Calculated properties

Task: estimate the PBEsol result for Ir8W [I4/mmm].
Answer: ΔEf -0.16 eV per atom

Q: What does r2SCAN+SOC give for a neutral Au vacancy in BaScAuS3 [P21/m] (48-atom cell, from the pure elements) (remark: doubtful: it includes the strain energy of another functional's geometry)?
A: The E_f is -0.66 eV.

Task: estimate the HISS result for a thin film exposing the (110) face of Al2CuAg3 (roughly 9 angstroms thick, using the ordered phase's crystallographic axes) (remark: doubtful).
Answer: DOS within ~0.2 eV of EF 0.236 states/eV per atom

Task: estimate the PBEsol result for indium vanadate [I41/a].
Answer: ΔEf -2.08 eV per atom

Q: What does HSE06 give for Cu2PdSc4Mg [R-3m] (remark: doubtful: it includes the strain energy of another functional's geometry)?
A: The ΔEf is -0.39 eV per atom.

Q: What does mBEEF give for LaFe2Si [R3m]?
A: The DOS within ~0.2 eV of EF is 0.836 states/eV per atom, the avg. Fermi velocity vF is 2.355 10⁵ m/s, the spin polarization near the Fermi level is 16.95 % and the largest local magnetic moment (spin contribution) is 1.893 μ_B.

Q: What does HSE06 give for IrSc2Mg [Fm-3m] (remark: doubtful: it includes the strain energy of another functional's geometry)?
A: The ΔEf is -0.68 eV per atom.

Q: What does HSE06 give for Ti2VO6 [Pnnm]?
A: The volume per atom is 10.7 Å³/atom.

Q: What does DSH give for AlWO4 [C2/m]?
A: The calculated largest energy gap near the Fermi level is 2.951 eV and the calculated HOMO-LUMO energy gap ΔEHL is 2.951 eV.

Q: What does r2SCAN+SOC give for a neutral vacancy on the molybdenum sublattice (13-fold site) in Mo5Hf5Ge6 [P321] (32-atom supercell, referenced to the pure elements)?
A: The E_f is 1.13 eV.

Task: estimate the r2SCAN result for CeCs2I6 [Fm-3m] (remark: doubtful: it includes the strain energy of another functional's geometry).
Answer: ΔEf -1.75 eV per atom

Q: What does r2SCAN give for AlNiW(0 1 0) [Cmmm] (14.7 Å thin film)?
A: The specific surface energy is 3.35 J/m².